According to vdW-DF2, Sr3Zn (space group P4/mmm) has a volume of 40 Å³/atom.
According to MS-PBEl, Cs2SnP2 (space group Ibam) (remark: doubtful) has an average electron effective mass of 0.27 m0.
At the DSH level, IF3 (space group Cmc21) (at 2 GPa) shows a computed lowest direct bandgap of 4.409 eV.
According to HSE06 hybrid DFT, Ga2AlBAs4 (space group P-42m) has a volume of 20 Å³/atom.
When Al2S3 (α, P61) is measured, the band gap is 4.1 eV (300 K). At the PBEsol0 level, aluminum sulfide (space group C2/m) shows a computed lowest direct bandgap of 3.373 eV.
At the r2SCAN meta-GGA level, B6AsN5 (space group P31m) shows a volume of 7 Å³/atom.
At the rVV10 level, CdNSe3 (space group R-3) (remark: without LO-TO splitting) shows a highest-frequency Γ mode without LO–TO splitting of 608 cm⁻¹.
At the DFT (PBEsol) level, Mg6CdO7 (space group Immm) shows a volume of 10 Å³/atom.
At the BEEF-vdW level, CsRbK2I4 (space group P2/m) shows a K0 of 10 GPa.
At the r2SCAN meta-GGA level, Li2Ge4Sb5As (space group Cm) shows a volume of 28 Å³/atom.
According to r2SCAN meta-GGA, MgCdS2 (space group R3m) (+0.5% uniaxial strain along [0001]) has a mean transverse normal strain of -0.149 %.
At the Stillinger-Weber (force field) level, Cd3Zn3Se5Te (space group P3m1) shows a lowest optical-branch frequency at the BZ center (negative for an imaginary mode) of 30.76 cm⁻¹.